DFT results

AlSn₄ (P2/c, monoclinic)
functional: r2SCAN
spectral reflectance R(λ) at 450 nm: 80 %
spectral reflectance R(λ) at 550 nm: 80 %
spectral reflectance R(λ) at 633 nm: 81 %
spectral reflectance R(λ) at 650 nm: 82 %

ScIn2VO6 (R3)
functional: r²SCAN+U
elastic constant C11: 311 GPa
elastic constant C12: 170 GPa
elastic constant C13: 126 GPa
elastic constant C33: 248 GPa
elastic constant C44: 44.1 GPa
elastic constant C14: 17.9 GPa

CsMn₅S₈ (P1, triclinic)
functional: r²SCAN shifted to the HSE06 gap
RI at 589 nm (vibration direction 30° from a): 2.79
index of refraction at 589 nm for light polarized almost perpendicular to the ac-plane: 3.41
refractive index at 589 nm at 25° to the c axis: 3.57

MgCo₂(PO₄)₂F₂ (P1̄, triclinic)
functional: r²SCAN+U
B/G: 1.59
longitudinal wave speed c_L: 7.01 km s⁻¹
transverse sound velocity: 4.10 km s⁻¹
mean sound velocity v_m: 4.55 km s⁻¹
T_D: 601 K
minimum lattice thermal conductivity: 1.7 W/(m K)

YIrAl₄Si₂ (P4/mmm, tetragonal)
functional: r2SCAN
shear modulus: 46.0 GPa
modulus of elasticity in tension: 121 GPa
Poisson ratio (ν): 0.32
density ρ: 5.23 g/cm³
modulus of hydrostatic compression: 112 GPa
Ranganathan–Ostoja-Starzewski anisotropy index: 0.48

La₃Ir₈Sn (R3m, rhombohedral)
functional: r2SCAN
5s orbital population per Sn atom (occupied states): 1.5
centre of gravity of the occupied Sn 5s states with respect to the Fermi energy: -7.07 eV
5p orbital population per Sn atom (occupied states): 2.3
centre of gravity of the occupied Sn 5p states with respect to the Fermi energy: -4.03 eV

Li₂HgPuCl₈ (P2/m, monoclinic)
functional: r²SCAN+rVV10
electron effective mass for density of states calculations: 9.0 m_0
conduction band effective density of states N_c at room temperature: 6.7e+20 per cm³
energy of the next same-spin conduction band above the lowest conduction band: 0.20 eV
absolute energy difference between the majority- and minority-spin conduction band edges: 1.09 eV
hole effective mass m_h*: 2.8 m_0
hole density-of-states effective mass: 3.6 m_0

GaSiSe3 (P-31m)
functional: r²SCAN+rVV10 shifted to the HSE06 gap
calculated onset energy in excess of the band gap E_g: 0.62 eV
absorption threshold for vertical transitions at α = 10 μm⁻¹: 2.35 eV
linear absorption coefficient (direct transitions, 589 nm): 0.29 per μm
photovoltaic efficiency limit of a 0.5 μm film from direct optical transitions: 13.2 %